* vacuum-separated ZrO2 (011) slab containing 8 cation planes and constructed from the non-centrosymmetric orthorhombic structure (space group Pca2_1), top and bottom surfaces each with 1 NH replacing oxygen per 38 Å² cell, polar direction c: r²SCAN+rVV10 (remark: not checked against measurements; it may have no barrier to the lower form; only metastable) fraction of the bulk polar displacement present at the slab centre, along the bulk polar direction 49 %, in-plane polar displacement of cations relative to anions at the film centre (magnitude) 0.144 angstrom, u_cation − u_anion at the slab center, projected on the normal pointing to the positive face 0.059 angstrom
* free-standing wz-GaN(0001) (bulk space group P6_3mc, thickness of 6 cation layers), (2×2) surface cell of 35 Å², Cl⁻ added to the positive face and H⁺ to the negative face, 2 of each: r²SCAN+rVV10 (remark: not checked against measurements) fraction of the bulk polar displacement present at the slab centre, along the bulk polar direction 86 %, in-plane polar displacement of cations relative to anions at the film centre (magnitude) 0.000 angstrom, u_cation − u_anion at the slab center, projected on the normal pointing to the positive face 0.549 angstrom